[r2SCAN ΔSCF on r2SCAN+rVV10 geometries] bare Mo(110) slab, Ge atom (bonded to 4 Mo of the surface) of reacted GeCl4 (split into Ge (on Mo) and 4 × Cl (on Mo)), adsorbed at an areal density of 0.89/nm² (remark: its lab check passed, but had no case like this; a 3p hole stands in for the 3d one; other products may be lower): E_B(Ge 3d5/2) (E_F = 0, calibrated to one experimental line) = 27.80 eV
[PBEsol ΔSCF on r2SCAN+rVV10 geometries] O-precovered Ru(0001) (0.25 ML, hcp sites, 2×2), Ge atom (bonded to 4 Cl) of intact adsorbed GeCl4, adsorbed at an areal density of 0.99/nm² (remark: its lab check passed, but had no case like this; a 3p hole stands in for the 3d one; at best metastable, as a reacted form is lower): E_B(Ge 3d5/2) (E_F = 0, calibrated to one experimental line) = 31.23 eV
[PBEsol ΔSCF on r2SCAN+rVV10 geometries] Si0.5Ge0.5(100), with OH on each dimer's Si and H on its Ge, on alternate sides of the row, surface Ge atom (bonded to H and 2 Ge, and to F of the adsorbate; 1.4 Å below the adsorbate-free surface's top heavy atom) beside reacted XeF2 (split into Xe (with no bond to the surface), F (on Ge) and F (on Si)), coverage 0.82 per nm² (remark: its lab check passed, but had no case like this; one random arrangement of the alloy; a 3p hole stands in for the 3d one; other products may be lower): Ge 3d5/2 BE (vs. E_vac of the adsorbate-free surface, one-point calibration to experiment) = 34.42 eV, Ge 3d5/2 core-level shift with respect to the substrate line = 1.05 eV
[r2SCAN ΔSCF on r2SCAN+rVV10 geometries] clean (100) surface of germanium with p(2×2) ordering of buckled dimers, surface Ge atom (bonded to 3 Ge, and to Al of the adsorbate; 0.2 Å below the adsorbate-free surface's top heavy atom) beside the adsorbed product of the step AlMe2(OiPr) → AlMe(OiPr)* + Me*, adsorbed at an areal density of 0.78/nm² (remark: its lab check passed, but had no case like this; a 3p hole stands in for the 3d one; the product may have lower forms): Ge 3d5/2 BE (vs. E_vac of the adsorbate-free surface, one-point calibration to experiment) = 33.67 eV, Ge 3d5/2 core-level shift with respect to the substrate line = -0.13 eV, initial-state part of BE(Ge 3d5/2) − BE(substrate Ge 3d5/2) = -0.14 eV, final-state term of ΔE_B(Ge 3d5/2) relative to the substrate peak = 0.01 eV